DFT results

Q: What does the study of doping limits (r²SCAN, against HSE06's band edges) give for wurtzite magnesium telluride?
A: The n-type dopability limit below the conduction-band minimum (CBM) is -0.05 eV, the p-type pinning level E_pin − E_VBM is 0.14 eV and the larger of the n-type and p-type doping limits is 0.14 eV.